Computed values

| crystal | space group | theory | result |
|---|---|---|---|
| Sc4Ir2ZnGa | R-3m | DFT (r2SCAN) | bulk modulus 129 GPa |
| TiSi2-type Al2Ru | - | r2SCAN shifted to the HSE06 gap | calculated excess of the optical onset over the energy gap 1.15 eV; optical absorption edge at 10 μm⁻¹ (direct transitions only) 1.83 eV; direct optical absorption coefficient α at λ = 589 nm 54 per μm; photovoltaic efficiency limit of a 0.5 μm film from direct optical transitions 5.8 % |